First-principles data

tetragonal intermetallic Y3Pd2Ga [#123], substitutional zirconium impurity at the yttrium site (Zr_Y) (8-fold site), 1 in 12; GGA-PBEsol; energy of substitution 0.67 eV